DFT results

InMgN2Ti4 (11-20) [P-6m2], d_slab = 4.6 Å
functional: r²SCAN
average nearest-neighbor distance: 2.221 Å
separation of the film's two opposite outermost atomic planes: 3.308 Å
smallest interatomic separation: 1.919 Å

AuC2Cr4Ga (11-20) [P-6m2], d_slab = 7.1 Å
functional: GGA-PBEsol
average nearest-neighbor distance: 2.083 Å
separation of the film's two opposite outermost atomic planes: 5.723 Å
smallest interatomic separation: 1.874 Å